Computed values

We ran ωB97M-V with measured sublimation enthalpies on the reaction Rh(acac)3(g) + 3/2 BH3(g) → Rh(s) + 3/2 BH2OC(CH3)(CHC(CH3)(O))(g) + 3/2 Hacac(g) (Hacac: acetylacetone (enol), acac: acetylacetonate) (remark: this method missed its lab check) and found that its 298 K reaction enthalpy is -3.78 eV.
We ran ωB97M-V with measured sublimation enthalpies on the reaction of Mo(C6H6)2 gas with 24 H2O gas to form solid molybdenum, 12 CO2(g) and 30 H2(g) (remark: this method missed its lab check) and found that its 298 K reaction enthalpy is 8.07 eV.
We ran ωB97M(2) with measured sublimation enthalpies and rev-vdW-DF2's formation energy of the solid on the reaction TaCp(CO)4(g) + 2 SiH4(g) → TaSi2(s) + 5/2 C2H2(g) + 4 CO(g) + 4 H2(g) (remark: the same calculation in ωB97M-V missed its lab check) and found that its 298 K reaction enthalpy is 5.89 eV.
When the reaction Ir(Me-amd)(CO)2(g) → Ir(s) + 1/2 CH3CHNCH3(g) + 1/2 CH3NCCH2(g) + CH2NH(g) + 2 CO(g) (Me-amd: N,N'-dimethylacetamidinate) is calculated with ωB97M(2) with measured sublimation enthalpies (remark: the same calculation in ωB97M-V missed its lab check), the 298 K reaction enthalpy is 3.05 eV.